| formula | space group | case | functional | remark | formation energy [eV per atom] |
|---|---|---|---|---|---|
| I1 P1 Zn2 | R3m, No. 160 | - | SevenNet-l3i5 (machine-learned potential) | - | -0.40 |
| Co4 Pd1 | C2/m, No. 12 | - | DFT (PBEsol) | - | 0.07 |
| Ge2 Ti1 Zr1 | Amm2, No. 38 | - | PET-MAD-S 1.6 (machine-learned potential) | - | -0.53 |
| InGaS2 | Pmn21 | - | r2SCAN meta-GGA | doubtful: it includes the strain energy of another functional's geometry | -0.68 |
| Cu3 Se1 Te1 | Pmm2, No. 25 | 3 + 3 superlattice | PET-OMat-S (machine-learned potential) | - | -0.07 |
| S2 Sn1 Te2 Ti1 | P3m1, No. 156 | - | DFT-LDA | doubtful: it includes the strain energy of another functional's geometry | -0.72 |
| PtSe2 | - | sheet | DFT-LDA | - | -0.33 |
| Hf1 S3 Se1 Sn1 | P3m1, No. 156 | - | PBE+D3(BJ) | - | -1.02 |
| Nb1 Sb1 Te8 | P422, No. 89 | 1 + 1 superlattice | DFT-LDA | doubtful: it includes the strain energy of another functional's geometry | -0.03 |
| Al2 In1 N3 | Imm2, No. 44 | - | PBEsol+D3(BJ) | doubtful: it includes the strain energy of another functional's geometry | -0.98 |
| CdMnO2 | P3m1 | - | optB88-vdW | not the ground state; doubtful: it includes the strain energy of another functional's geometry | -1.42 |
| Bi1 La2 O2 | I4/mmm, No. 139 | - | DFT (PBEsol) | - | -2.76 |
| Na2 Nb1 O6 Ta1 | Pmm2, No. 25 | 2 + 2 superlattice | SevenNet-0+D3(BJ) (machine-learned potential) | - | -2.59 |
| Bi1 Cu1 In1 Pd1 | P3m1, No. 156 | - | PET-MAD-S 1.6 (machine-learned potential) | - | -0.17 |
| NbS2 | - | sheet | r2SCAN meta-GGA | doubtful: it includes the strain energy of another functional's geometry | -1.18 |
| Ag1 Cu2 Ni1 | P4/mmm, No. 123 | - | r2SCAN meta-GGA | doubtful: it includes the strain energy of another functional's geometry | 0.17 |